First-principles data

compound, symmetry, case, method, remark, surface formation energy [J m-2], experiment
gamma''-iron mononitride, -, "(110) face, 4.4 Å thick film", MACE-MPA-0 (machine-learned potential), -, 1.03, -
hafnium tin oxide HfSnO₄, "Cmmm, no. 65", "(100) face, 3.4 Å thick film", PBE, -, 1.49, -
TiO2(B), C2/m, "(001) surface, 12.7 Å film", PBE, -, 0.39, "TiO2 (rutile, P42/mnm): mean surface energy 2.2 J/m² (calorimetry)"
orthorhombic nickel germanide, -, "(100) face, 10.8 Å thick film", PBEsol, doubtful: it includes the strain energy of another functional's geometry, 2.05, -